First-principles data

compound & space group & case & method & average volume per atom [Å³/atom] \\
\hline
Fr2NiFeO4 & P21/m & - & r2SCAN+U & 19.0 \\
PdCu$_4$Nd$_2$O$_8$ & P4/mmm & - & r²SCAN & 13.8 \\
Mn2FeO3 & Ibam & - & r²SCAN & 12.9 \\
Mn$_3$Ti$_5$C & P4/mmm & - & r²SCAN & 13.5 \\
Co$_4$ZrHfSi$_2$ & P-1 & - & r²SCAN & 13.5 \\
Al$_2$Co$_2$S$_5$ & P1 & - & r2SCAN+rVV10 & 19.7 \\
RhGe$_4$ & P3$_1$21 & - & r²SCAN & 17.5 \\
TaCu$_4$O$_4$ & P2/c & - & r²SCAN & 12.8 \\
GaSrO & P2$_1$/m & - & r²SCAN & 18.1 \\
Y$_4$B$_3$ & Cmcm & - & r²SCAN & 19.8 \\
VAlGaO$_4$ & Imma & - & r2SCAN+U & 10.0 \\
W$_3$Zn$_7$O$_{13}$ & P1 & nonmagnetic calculation & r²SCAN & 12.1 \\
V$_2$Ta$_4$Sr$_6$BaO$_{21}$ & C2 & - & r²SCAN & 13.0 \\
Ca5Fe2(CO3)8 & P1 & - & r²SCAN & 11.7 \\
Mn2Au3Sb3 & C2/m & - & r2SCAN+rVV10 & 21.4 \\
Ag$_3$B$_2$ & P-1 & - & r²SCAN & 13.4 \\